1. Zr2InAlC (space group P4/mmm): GGA-PBEsol density of states within about 0.2 eV of the Fermi energy 0.637 states/eV per atom, ħω_p (directional average) 4.667 eV, ab-plane unscreened plasma frequency 4.683 eV, ωp ∥ c 4.635 eV, orientationally averaged ρλ figure of merit 11.38 10⁻¹⁶ Ω m², basal-plane resistivity scaling figure of merit (ρ0λ) 12.06 10⁻¹⁶ Ω m²
2. Ti2WCu (space group #123): HSE density of states within about 0.2 eV of the Fermi energy 0.694 states/eV per atom, average Fermi velocity 4.651 10⁵ m/s
3. MgV2Rh3 (space group #123), on the lattice of MgTi2Rh3: optB88-vdW density of states within about 0.2 eV of the Fermi energy 1.236 states/eV per atom, spin polarization P close to the Fermi level 52.43 %, maximum atom-resolved spin moment 0.995 μB
4. MgMoAu2 (space group #123), on the lattice of MgMoIr2: DFT-LDA density of states within about 0.2 eV of the Fermi energy 0.403 states/eV per atom, average Fermi velocity 5.906 10⁵ m/s
5. TiMo2 (space group #65), on the lattice of TiNb2: GGA-PBEsol density of states within about 0.2 eV of the Fermi energy 1.254 states/eV per atom
6. ScAl2Si (space group #119): GGA-PBEsol density of states within about 0.2 eV of the Fermi energy 0.343 states/eV per atom, average Fermi velocity 6.305 10⁵ m/s, Hill-averaged shear modulus GH 78.31 GPa, isotropic Young's modulus in the Voigt–Reuss–Hill (VRH) scheme 185.2 GPa, C11 171.2 GPa, C12 78.79 GPa
7. D022 VNi3, -0.8% uniaxial strain along [001]: BLYP density of states within about 0.2 eV of the Fermi energy 0.756 states/eV per atom, average Fermi velocity 2.533 10⁵ m/s, elastic strain energy 0.429 meV per atom, applied uniaxial stress (σ > 0 for tension) -1.403 GPa
8. LiCu2BiS4 (space group #121): r²SCAN density of states within about 0.2 eV of the Fermi energy 0.422 states/eV per atom
9. ZrW2B2 (space group #139): LDA+SOC density of states within about 0.2 eV of the Fermi energy 0.294 states/eV per atom
10. Ga3Sn (space group #221): DFT-LDA (remark: doubtful) density of states within about 0.2 eV of the Fermi energy 0.354 states/eV per atom, average Fermi velocity 13.51 10⁵ m/s
11. Hf3VC4 (space group #221): HSE density of states within about 0.2 eV of the Fermi energy 0.179 states/eV per atom
12. ScPdGa (space group #63): OFR2 density of states within about 0.2 eV of the Fermi energy 0.435 states/eV per atom
13. YAgGa (space group P63/mmc): DFT-LDA density of states within about 0.2 eV of the Fermi energy 0.567 states/eV per atom
14. Pd3Cu5 (space group #65), +1.6% uniaxial strain along [001]: HSEsol (remark: doubtful: it relaxed to a cell whose proportions differ from the given one's by over 8%) density of states within about 0.2 eV of the Fermi energy 0.230 states/eV per atom, elastic strain energy -1.063 meV per atom, applied uniaxial stress (σ > 0 for tension) -1.345 GPa
15. AlRuPdIn (space group #216): r²SCAN density of states within about 0.2 eV of the Fermi energy 0.401 states/eV per atom, average Fermi velocity 5.076 10⁵ m/s
16. Mo2RuAl (space group #99): DFT-LDA density of states within about 0.2 eV of the Fermi energy 0.810 states/eV per atom, average Fermi velocity 2.995 10⁵ m/s
17. Y2PdSn (space group #38), on the lattice of Y2PdGe: HSE density of states within about 0.2 eV of the Fermi energy 0.401 states/eV per atom, average Fermi velocity 4.219 10⁵ m/s
18. CaYGaSi (space group Amm2): vdW-DF density of states within about 0.2 eV of the Fermi energy 0.676 states/eV per atom
19. InSnSb (space group #186): rSCAN (remark: doubtful) density of states within about 0.2 eV of the Fermi energy 0.373 states/eV per atom
20. CdZrIrNi (space group #216): r²SCAN density of states within about 0.2 eV of the Fermi energy 0.612 states/eV per atom, average Fermi velocity 4.590 10⁵ m/s
21. Zr2AlSi2 (space group C2/c): r²SCAN density of states within about 0.2 eV of the Fermi energy 0.434 states/eV per atom
22. CoNiW2Sb4 (space group #164): HSE density of states within about 0.2 eV of the Fermi energy 0.293 states/eV per atom, Hill-averaged shear modulus GH 81.57 GPa, isotropic Young's modulus in the Voigt–Reuss–Hill (VRH) scheme 208.2 GPa, C11 224.7 GPa, C12 105.9 GPa, C13 120.6 GPa
23. Ge2Pb7C (space group #160): r2SCAN+rVV10 density of states within about 0.2 eV of the Fermi energy 0.244 states/eV per atom
24. ZrTaSi (space group #139): HSE density of states within about 0.2 eV of the Fermi energy 0.349 states/eV per atom